First-principles data

Compound & System & Theory & Remark & Result \\
\hline
gas-phase abstraction Ru(EtCp)(dmpd) + H → Ru(cyclo[C(CHCH3)CHCHCHCH])(dmpd) + H2 & dmpd: 2,4-dimethylpentadienyl & PW6B95-D3(BJ)//ωB97X-D3(BJ) & the same calculation in ωB97M-V missed its lab check on transition metals' reaction enthalpies & enthalpy change of the reaction at 298 K -63.3 kJ/mol \\
the gas-phase protolysis IrH(CO)4 + CH3OH → Ir(CH3O)(CO)4 + H2 & - & r2SCAN-D4//ωB97X-D3(BJ) & the same calculation in ωB97M-V missed its lab check on transition metals' reaction enthalpies & enthalpy change of the reaction at 298 K 93.3 kJ/mol \\
gas-phase reaction RuO4 + SiH(OSiH3)3 → RuH(O)3(OSi(OSiH3)3) & second reactant: a molecular model of a hydride; surface modeled: silica & ωB97M-V//ωB97X-D3(BJ) & not checked against measurements; a species has a lower, rearranged form & enthalpy change of the reaction at 298 K -61.2 kJ/mol; Gibbs free energy of the products relative to the reactants at 100 °C and 1 bar -4.0 kJ/mol; Gibbs free energy of the products relative to the reactants at 200 °C and 1 bar 12.2 kJ/mol; Gibbs free energy of the products relative to the reactants at 300 °C and 1 bar 28.3 kJ/mol; Gibbs free energy of the products relative to the reactants at 400 °C and 1 bar 44.3 kJ/mol \\
gas-phase reaction RhCl(PF3)2 + NH3 → Rh(NH2)(PF3)2 + HCl & - & PBE0-D3(BJ) & not checked against measurements & reaction enthalpy ΔH_r at T = 298 K 85.6 kJ/mol; ΔS(298 K, 1 bar) for the reaction -14 J/(mol K) \\
gas-phase formation of BBr2SiH3 and SiH3Br from BBr3 and Si2H6 by silylation & - & CCSD(T)//ωB97X-D3(BJ) & not checked against measurements & enthalpy change of the reaction at 298 K -9.1 kJ/mol \\
the gas-phase reaction MoOCl → MoCl + O & - & RPBE//PBE0-D3(BJ) & not checked against measurements & reaction enthalpy Δ_rH at T = 298 K 632.0 kJ/mol \\
gas-phase reaction BMe2Et → BHMe2 + C2H4 & - & ωB97M(2)//PBE0-D3(BJ) & not checked against measurements & reaction enthalpy ΔH_r at T = 298 K 138.7 kJ/mol \\
the gas-phase reaction HCl + Si(OCH3)(OSiH3)3 → CH3OH + SiCl(OSiH3)3 & second reactant: a molecular model of a methoxy group; surface modeled: silica & r2SCAN-D4//ωB97X-D3(BJ) & not checked against measurements & enthalpy change of the reaction at 298 K 18.4 kJ/mol \\
the gas-phase reaction cyclo[CH2CH2CH2CH2CH2CH2CHCH] → cyclo[CH2CH2CH2CHCH2CH2CHCH] + H & - & r2SCAN+rVV10//PBE0-D3(BJ) & not checked against measurements & reaction enthalpy Δ_rH at T = 298 K 359.7 kJ/mol \\
abstraction reaction SiH3Cl + H → SiH3 + HCl in the gas phase & - & r2SCAN-D4//ωB97X-D3(BJ) & - & enthalpy change of the reaction at 298 K 17.3 kJ/mol \\
gas-phase reaction SiH(CH3)3 → Si(CH3)2 + CH4 & - & r2SCAN+rVV10//PBE0-D3(BJ) & not checked against measurements & reaction enthalpy Δ_rH at T = 298 K 236.9 kJ/mol \\
gas-phase reaction Zr(NiPr2)(OMe)3 → ZrH(OMe)3 + iPrN=CMe2 & - & CCSD(T)//PBE0-D3(BJ) & not checked against measurements & reaction enthalpy ΔH_r at T = 298 K 170.5 kJ/mol \\
the gas-phase reaction SiCl2 → SiCl + Cl & - & ωB97M-V//PBE0-D3(BJ) & - & reaction enthalpy Δ_rH at T = 298 K 443.6 kJ/mol \\
gas-phase reaction Hf(CH3O)3Cp + cyclo[OSiH2OSiH2OSiH2] → Hf(OSiH2OSiH2OSiH2OCH3)(CH3O)2Cp & second reactant: a molecular model of a siloxane ring of three Si; surface modeled: silica & PW6B95-D3(BJ)//ωB97X-D3(BJ) & not checked against measurements; the new group bends back onto the metal, which a surface may not allow; a species has a lower, rearranged form; the bond is only partly broken in the product & enthalpy change of the reaction at 298 K -56.8 kJ/mol \\
ligand redistribution SiH2I2(g) + Al(CH3)3(g) → SiHI2CH3(g) + AlH(CH3)2(g) & - & r2SCAN-D4//ωB97X-D3(BJ) & not checked against measurements & enthalpy change of the reaction at 298 K -11.0 kJ/mol \\
gas-phase reaction MoOCl3 → MoOCl2 + Cl & - & optB88-vdW//PBE0-D3(BJ) & - & reaction enthalpy Δ_rH at T = 298 K 352.7 kJ/mol \\
gas-phase reaction Ir(C5Me5)(chd) + NH3 → Ir(NH2)(chd) + C5Me5H & chd: 1,3-cyclohexadiene & ωB97M-V//PBE0-D3(BJ) & not checked against measurements & reaction enthalpy ΔH_r at T = 298 K 212.1 kJ/mol; Gibbs energy change on reaction at 298 K and 1 bar 196 kJ/mol; Gibbs energy change on reaction at 500 K and 1 bar 184 kJ/mol; Gibbs energy change on reaction at 700 K and 1 bar 173 kJ/mol \\
gas-phase reaction Hf(N(CH3)2)3Cp + cyclo[NHSiH2NHSiH2] → Hf(cyclo[NSiH2NHSiH2])(N(CH3)2)2Cp + HN(CH3)2 & second reactant: a molecular model of a silazane ring of two Si; surface modeled: silicon nitride & PW6B95-D3(BJ)//ωB97X-D3(BJ) & not checked against measurements; a structure keeps a stray imaginary mode & enthalpy change of the reaction at 298 K -43.3 kJ/mol \\
the gas-phase oxygen transfer Ru(chd)(CO)2 + N2O → RuO(chd)(CO)2 + N2 & chd: 1,3-cyclohexadiene & ωB97M-V//ωB97X-D3(BJ) & this method missed its lab check on transition metals' reaction enthalpies; a species has a lower, rearranged form & enthalpy change of the reaction at 298 K -112.6 kJ/mol; Gibbs free energy of the products relative to the reactants at 100 °C and 1 bar -115.0 kJ/mol; Gibbs free energy of the products relative to the reactants at 200 °C and 1 bar -115.7 kJ/mol; Gibbs free energy of the products relative to the reactants at 300 °C and 1 bar -116.5 kJ/mol; Gibbs free energy of the products relative to the reactants at 400 °C and 1 bar -117.4 kJ/mol \\
the gas-phase reaction NbO(OtBu)3 → NbO(OH)(OtBu)2 + Me2C=CH2 & - & PBE0-D3(BJ) & not checked against measurements & reaction enthalpy ΔH_r at T = 298 K 80.6 kJ/mol; ΔS(298 K, 1 bar) for the reaction 196 J/(mol K) \\
ligand redistribution TiBr4(g) + BCl3(g) → TiBr3Cl(g) + BBrCl2(g) & - & r2SCAN-D4//ωB97X-D3(BJ) & not checked against measurements & enthalpy change of the reaction at 298 K 11.8 kJ/mol \\
gas-phase reaction Al(CH3CH(CH2)CH3)2(EtCp) → Al(EtCp) + CH3CH(CH3)CH2CH2CH(CH3)CH3 & - & r2SCAN-D4//PBE0-D3(BJ) & not checked against measurements & reaction enthalpy Δ_rH at T = 298 K 49.7 kJ/mol \\
gas-phase reaction PH2(vinyl) → PH3 + C2H2 & - & r2SCAN-D4//PBE0-D3(BJ) & not checked against measurements & reaction enthalpy ΔH_r at T = 298 K 161.4 kJ/mol \\
the gas-phase reaction Ru(allyl)2(cod) + H2 → Ru(allyl)H(cod) + propene & cod: 1,5-cyclooctadiene & r2SCAN-D4//PBE0-D3(BJ) & not checked against measurements; a species has a lower, rearranged form & reaction enthalpy ΔH_r at T = 298 K 55.0 kJ/mol \\